Calculated properties

Task: estimate the HSE06 result for La<sub>12</sub>BiNb<sub>3</sub>O<sub>28</sub> (space group Pm).
Answer: bandgap calculated with spin–orbit coupling (SOC) 3.81 eV, crystal density 6.45 g/cc and energy above the lowest-energy combination of other phases 5 meV/atom